Computed values

Rh4Zn3Al (space group I4/mmm)
functional: LDA
density of states within about 0.2 eV of the Fermi level: 0.401 states/eV per atom

antiperovskite PdCu3N
functional: PBEsol
density of states within about 0.2 eV of the Fermi level: 0.097 states/eV per atom

BeAg2GeTe4 (space group I-42m)
functional: r²SCAN+rVV10
density of states within about 0.2 eV of the Fermi level: 0.168 states/eV per atom

Co4FeNi3 (space group Im-3m)
functional: LDA
density of states within about 0.2 eV of the Fermi level: 1.740 states/eV per atom
spin polarisation near the Fermi level: -67.44 %
largest spin moment on one atom: 2.469 μB

Ni2S (space group Cmcm), at the lattice parameters of Ni2Se
functional: rVV10
density of states within about 0.2 eV of the Fermi level: 1.086 states/eV per atom

In3AlSb2As2 (space group R3m), +2.4% biaxial (0001) strain at constant perpendicular cell length
functional: PBEsol
density of states within about 0.2 eV of the Fermi level: 0.044 states/eV per atom
energy relative to the unstrained cell: 12.04 meV/atom
mean in-plane stress, positive in tension: 2.548 GPa

Ca4Cu3AuGa2 (space group Cm), ε_biax = +2% in the (001) plane
functional: r²SCAN
density of states within about 0.2 eV of the Fermi level: 0.465 states/eV per atom
energy relative to the unstrained cell: 6.056 meV/atom
mean in-plane stress, positive in tension: 2.200 GPa

TiNb2Mo3 (space group Cmm2), +3.6% biaxial strain in the (100) plane
functional: PBEsol
density of states within about 0.2 eV of the Fermi level: 1.061 states/eV per atom
energy relative to the unstrained cell: 41.24 meV/atom
mean in-plane stress, positive in tension: 10.57 GPa

W2VB4 (space group Immm)
functional: SOGGA
density of states within about 0.2 eV of the Fermi level: 0.381 states/eV per atom

HfNi2Si3 (space group P-4m2)
functional: LDA
density of states within about 0.2 eV of the Fermi level: 0.364 states/eV per atom

Y2Si (space group Cmcm)
functional: HSE03+SOC
density of states within about 0.2 eV of the Fermi level: 0.296 states/eV per atom

WCo (space group Pmma), +1.5% biaxial strain in the (001) plane, other dimensions held
functional: TASK
density of states within about 0.2 eV of the Fermi level: 0.827 states/eV per atom
mean Fermi velocity: 3.954 10⁵ m/s

FeNi2Ag (space group R-3m)
functional: r²SCAN-L
density of states within about 0.2 eV of the Fermi level: 0.878 states/eV per atom
mean Fermi velocity: 3.747 10⁵ m/s
spin polarisation near the Fermi level: -65.44 %
largest spin moment on one atom: 2.843 μB

Zr3TaC (space group Pm-3m), at the lattice parameters of Ti3TaC
functional: TM
density of states within about 0.2 eV of the Fermi level: 0.697 states/eV per atom

ScPdGa (space group Cmcm)
functional: HSE12
density of states within about 0.2 eV of the Fermi level: 0.230 states/eV per atom

Ba4CuZn (space group P4/mmm)
functional: optPBE-vdW
density of states within about 0.2 eV of the Fermi level: 1.165 states/eV per atom